Calculated properties

Formula	Space group	Method	Result
monoclinic SrTiF<sub>6</sub>·2H<sub>2</sub>O	P2<sub>1</sub>/c	r2SCAN meta-GGA	hole mass (at 4° from a) 24 m_e; hole mass (along b) 49 m_e
rhombohedral Cd<sub>2</sub>ZnTeO<sub>6</sub>	R3	r2SCAN meta-GGA	hole mass (in the ab plane) 2.3 m_e; hole mass (along c) 4.0 m_e